Calculated properties

Q: What does r²SCAN+rVV10 give for a (01-15)-oriented surface of Ag$_3$BO$_3$ (R-3c)?
A: The E$_{surf}$ is 0.7 J m⁻².